Simulation summary

According to PBEsol, orthorhombic Ba₃ZrPbSnO₉ (Amm2) has a hole effective mass (harmonic mean over directions) of 1.148 m_e.
At the PBE level, trigonal Hf₂SnS₆ (P3̄m1) shows a hole effective mass (harmonic mean over directions) of 0.713 m_e.
At the PBEsol level, orthorhombic MoGa₄ (Immm) shows a distance from Mo to its farthest first-shell neighbor of 2.822 Å.
At the PET-OMAD-S (machine-learned potential) level, trigonal GaAlP₂ (P3m1) shows a lowest zone-center optical phonon frequency (negative if imaginary) of 82.28 cm⁻¹.